With PBEsol ΔSCF on r2SCAN geometries, we obtain for the (F_{O} + V_{O}) complex in tetragonal SnO (charge +1, atom: Sn with 2 O at 2.16 to 2.24 Å and 1 F at 2.43 Å, 2.2 Å from the defect) (remark: such values missed their lab check, which had only other elements; less sure, as charge may have moved towards the hole) a core-level Sn 3d binding-energy shift (relative to the perfect crystal) of -0.12 eV.